| formula | space group | case | theory | remark | result |
|---|---|---|---|---|---|
| the aqueous cleavage of the Si-N bond of Si(NH2)F2-NHSiH3 (a cluster model of silicon nitride) by HF | - | 3 further explicit waters, etchant at 1 mol/L, an alternative to the lowest path found, associative path | DLPNO-CCSD(T)/CBS//B3LYP-D4 plus ωB97M-V/SMD solvation | this method missed its lab check; ωB97M-V's Si-N barriers are far below those from measured etch rates | Δ‡G at 25 °C (greatest increase from the reactants or any preceding local minimum) 44.8 kJ mol⁻¹ |
| 2×1 reconstruction of Si(100) with one OH and one H coadsorbed on each dimer and OH at the same end of every dimer in a row | - | 1.18 nm² cell | r²SCAN+rVV10 | - | HOMO level of the slab relative to vacuum -4.92 eV; slab CBM position on the absolute (vacuum) energy scale -3.38 eV |
| beta-gallium sesquioxide | - | complex of a vacant oxygen site and a hydrogen interstitial, on the O site with 4 Ga neighbours at a mean 2.01 Å, net spin 0 μB at charge +3 and 1 μB at charge +2, in a metastable form at charge +2 | HISS | one charge is never the lowest (negative U); the pair isn't bound at some charges; from an extrapolated curve; such barriers missed their lab check, and real ones can be far lower | height of the crossing point above the initial-state minimum in the configuration coordinate diagram, electron capture at q = +3 0.00 eV; Marcus barrier for conduction-band electron capture by the +3 charge state 0.01 eV |
| gas-phase reaction ZrCp(NMe2)3 + NH3 → ZrCp(NH2)(NMe2)2 + HNMe2 | - | - | CCSD(T)//PBE0-D3(BJ) | not checked against measurements; the barrier from the reactants' complex may be much higher | one-step activation enthalpy at 298 K relative to the separated reactants 22.4 kJ mol⁻¹ |
| perovskite-type BiAlO$_3$ | - | stress-free, space group R3c | PBEsol | not checked against measurements | frequency of the lowest optical mode at Γ in the 20-atom cell without LO-TO splitting 57 cm-1; highest long-wavelength optical phonon frequency (20-atom cell, no longitudinal-transverse splitting) 719 cm-1 |
| otherwise clean GaAs(001)-β2(2×4) | - | reaction CH3* + H* → CH4(g) (recombinative desorption) at a threefold atom at the trench's edge and the dimer atom that it bears (Ga-CH3 and As-H), 2.55 nm² cell | transition-state theory on rev-vdW-DF2//r²SCAN+rVV10 | r2SCAN+rVV10 missed its lab check on barriers; a higher saddle may lie on the way; the surface rearranged as it relaxed | base-10 logarithm of the barrier-crossing rate constant in s⁻¹ at 400 °C 1.5; base-10 logarithm of the barrier-crossing rate constant in s⁻¹ at 550 °C 3.7; base-10 logarithm of the barrier-crossing rate constant in s⁻¹ at 700 °C 5.2 |
| Hf-doped SrTiO$_3$ perovskite (1 Hf replacing Ti per 4 f.u.) | - | (110) film at -2% biaxial strain, space group P1, pseudocubic axes a ≤ b, single domain at 0 K and fixed strain | LDA | the same calculation in r2SCAN+rVV10 missed its lab check; for one orientation of the dopants; the cell is polar, so this may be a frozen ferroelectric's response; omits the quantum motion that keeps real SrTiO3 non-polar | lowest eigenvalue of ε(0) 108; intermediate principal static dielectric constant 129; largest eigenvalue of the static dielectric tensor 215 |
| HfO$_2$:(Si,Sn) in the polar Pca2₁ phase, on 3.12% and 3.12% of cation sites respectively | - | stress-free, one quasi-random Hf30SiSnO64 cell, single domain, axis 1 the long one and 3 along the polarization as counted from fluorite | LDA | not checked against measurements | stress-form piezoelectric constant (e33) -1.69 C/m2; stress-form piezoelectric constant (e31) -1.95 C/m2; stress-form piezoelectric constant (e32) -1.60 C/m2; stress-form piezoelectric constant (e15) -0.34 C/m2; stress-form piezoelectric constant (e24) 0.74 C/m2 |
| amorphous Al2O3 with 7.2 OH per nm² | - | reaction [C4H9O3P]H* + HfCl4 → [C4H9O3P]HfCl3* + HCl at a full inhibitor layer of butylphosphonic acid (bound by BuPO3H2 + OH* → PC4H10O3* + H2O; 5.4 per nm²), 1.11 nm² cell, gas at 10 Pa | transition-state theory on rev-vdW-DF2//r²SCAN+rVV10 | not checked against measurements; a product has no bond to the surface, and might desorb; from a constrained structure, not a true saddle; one patch of a glass that a learned potential made; other bonds change too; the reference layer relaxed to a lower form; the slab has a lower form; the top may be a constrained point on the way into the layer; with estimated vibrations | log10 of the net rate per site in s⁻¹ at 150 °C, for this reaction in the absence of competing ones -6.4; log10 of the net rate per site in s⁻¹ at 250 °C, for this reaction in the absence of competing ones -5.2; log10 of the net rate per site in s⁻¹ at 350 °C, for this reaction in the absence of competing ones -4.3 |
| single H trapped at an O vacancy in amorphous In–Ga–O with an In:Ga cation ratio of 3:1 | - | 16 sampled sites that can trap electrons, Fermi level at the conduction band minimum | HSE06 | a learned potential made the glass; not checked against measurements | sites stable in the +1 charge state, as a share of all sites 100 % |
| amorphous InGaZnO_x (In/Ga/Zn molar ratio 2/1/2) | - | In atom (bonded to 6 O at 2.08 to 2.63 Å), defect-free, quenched sample 2 | r²SCAN with semicore states | such values missed their lab check, which had only other elements; a learned potential made the glass | ¹¹⁵In C_Q -141 MHz |
| solution equilibrium C$_5$H$_{11}$NO$_2$S ⇄ C$_5$H$_{10}$NO$_2$S⁻ + H⁺ (solvent: water) | - | ligand, in any protonation state: L-methioninate | r²SCAN-D4/SMD//B3LYP-D4 with no outer waters and a literature proton hydration energy | the same calculation in ωB97M-V/SMD missed its lab check; the method's mean absolute error on like measurements is 3.4 log units | dissociation constant (pKa, 25 °C) 11.5 |
| gas-phase reaction Hf(CH3O)3Cp + B(OH)(OSiH3)2 → Hf(OB(OSiH3)2)(CH3O)3 + CpH | - | second reactant: a molecular model of boron's hydroxyl; surface modeled: silica | PW6B95-D3(BJ)//ωB97X-D3(BJ) | not checked against measurements; another of the model's groups binds in the highest saddle, which may lie too low; part of the path wasn't followed, so the barrier may be higher | activation enthalpy at 298 K relative to the separated reactants on the singlet surface 48.2 kJ mol⁻¹ |
| Si–Si bond scission by aqueous HF$_2$⁻ in SiH$_2$(OH)-Si(GeH$_3$)$_3$ (SiGe cluster model) | - | 3 further explicit waters, etchant at 1 mol/L, associative path | PBE0-D3(BJ)/SMD//B3LYP-D4 | this method missed its lab check | Δ‡G at 25 °C (greatest increase from the reactants or any preceding local minimum) 60.1 kJ mol⁻¹; common logarithm of the transition-state theory (TST) rate per bond per second in 1 molar etchant at 25 °C 2.3 |
| GaN | P63mc | wurtzite structure, in biaxial tension in (11-20), equal strains in the plane, free along its normal | r2SCAN | past the first instability in r2SCAN | average in-plane true stress at 14% biaxial strain 34.5 GPa; average in-plane true stress at 16% biaxial strain 34.7 GPa; average in-plane true stress at 18% biaxial strain 33.9 GPa |
| one Sb atom on free-standing monolayer 1H-WSe2 with one Se vacancy in the upper face | - | - | rev-vdW-DF2 on r²SCAN+rVV10 geometries | the same calculation in r2SCAN+rVV10 missed its lab check | adsorption energy at the most stable site, relative to the isolated atom (positive = bound) 3.36 eV; E$_{TS}$ − E$_{free}$ atom for penetration through the sheet 2.91 eV; energy at the most stable site relative to an adatom on the pristine sheet -3.07 eV; relative energy of the pass-through transition state (zero: adatom on pristine sheet) 3.21 eV |